DFT results

Within r²SCAN, MnAs₂O₆ in P3̄1m is found to have a cell volume per atom of 10 Å^3/atom.
Mg2HfZr4TiN8 in I4/mmm was studied in r²SCAN, where its calculated density equals 6.90 g/cc, its E_hull (compound itself excluded from the hull) equals 29 meV per atom, its E_coh equals 6.51 eV atom⁻¹ and its D(EF) equals 0.18 per eV per atom.
BeSr₄Sb₂Te₂ in P4₂/mmc was studied in HSE06, where its computed band-gap energy equals 1.1 eV.
Within HSE06, AlMgGd₂CaSi₃O₁₁N in F222 is found to have a computed band-gap energy of 3.2 eV.